Compound & System & Functional & Remark & Result \\
\hline
Si(110) covered with hydrogen except at the reacting site & band of the symmetric stretch of H bonded to two Si (one mode per cell) at the reacting site after the step Si2H5* → SiH* + SiH4(g) (at two bonded surface atoms (Si-Si2H5 and Si-H)), 1.3 nm² cell & rev-vdW-DF2 & not checked against measurements; the product may have lower forms & out-of-plane IR intensity per cell 1.4 km/mol \\
(101) surface of α-cristobalite SiO2 with a single-silanol density of 4.9 nm⁻² & intact adsorbed SiH2, coverage 0.61 per nm² & r²SCAN on r²SCAN+rVV10 geometries & at best metastable, as a reacted form is lower & adsorbate-induced VL shift vs. the surface before adsorption 0.19 eV \\